Task: estimate the r2SCAN result for Ni<sub>Al</sub> in cubic RuAl in Pm-3m, cubic (remark: not checked against measurements).
Answer: formation energy relative to the most stable Ni site in the extreme Ru-rich limit, where a native defect has zero formation energy 0.28 eV, formation energy relative to the most stable Ni site in the extreme Al-rich limit, where a native defect has zero formation energy 2.18 eV and ΔE<sub>f</sub> relative to the most stable Ni site (midpoint chemical potentials) 1.23 eV

Task: estimate the RPBE result for Ni<sub>Si</sub> in orthorhombic ZrSi<sub>2</sub> in Cmcm, orthorhombic (the 4c Si site whose nearest neighbor is Si at 2.60 Å) (remark: not checked against measurements).
Answer: formation energy relative to the most stable Ni site in the extreme Zr-rich limit, where a native defect has zero formation energy 0.00 eV, formation energy relative to the most stable Ni site in the extreme Si-rich limit, where a native defect has zero formation energy 1.18 eV and ΔE<sub>f</sub> relative to the most stable Ni site (midpoint chemical potentials) 0.00 eV

Task: estimate the PBEsol result for Ni<sub>Nb</sub> in hexagonal NbSi<sub>2</sub> in P6<sub>2</sub>22, hexagonal (remark: not checked against measurements).
Answer: formation energy relative to the most stable Ni site in the extreme Nb-rich limit, where a native defect has zero formation energy 3.49 eV, formation energy relative to the most stable Ni site in the extreme Si-rich limit, where a native defect has zero formation energy 0.00 eV and ΔE<sub>f</sub> relative to the most stable Ni site (midpoint chemical potentials) 0.22 eV

Task: estimate the PBEsol result for Ni on Si's site in CoSi2 in Fm-3m (remark: not checked against measurements).
Answer: formation energy relative to the most stable Ni site in the extreme Co-rich limit, where a native defect has zero formation energy 1.82 eV, formation energy relative to the most stable Ni site in the extreme Si-rich limit, where a native defect has zero formation energy 3.10 eV and ΔE<sub>f</sub> relative to the most stable Ni site (midpoint chemical potentials) 2.46 eV